SCAN run on In3Al2PSb4 (C2), -1.5% biaxial strain in the (001) plane finished: hole mass (harmonic mean over directions) = 0.122 m_e
DFT (PBEsol) run on Tl2SnH5F (I4mm) (remark: doubtful) finished: hole mass (harmonic mean over directions) = 0.824 m_e
SCAN run on TaI3Br (C2/m) (remark: doubtful) finished: hole mass (harmonic mean over directions) = 0.745 m_e
rVV10 run on C28H30O2S2 (P-1), at p = 4 GPa (remark: doubtful: the cell isn't fully relaxed) finished: hole mass (harmonic mean over directions) = 1.542 m_e
SG4 run on Li5HF4 (R-3m) finished: hole mass (harmonic mean over directions) = 1.475 m_e, shear modulus (Hill average) = 49.34 GPa, Young's modulus (Hill average) = 116.8 GPa, elastic constant C11 = 133.8 GPa, elastic constant C12 = 29.61 GPa
r2SCAN meta-GGA run on Ag2TiS3 (Cc) finished: hole mass (harmonic mean over directions) = 1.119 m_e
r2SCAN meta-GGA run on BaLi4As2 (R-3m), at the lattice parameters of BaLi4Sb2 finished: hole mass (harmonic mean over directions) = 0.397 m_e
DFT (PBEsol) run on Sr5B3O9F (Cm), on the lattice of Ca5B3O9F finished: hole mass (harmonic mean over directions) = 2.837 m_e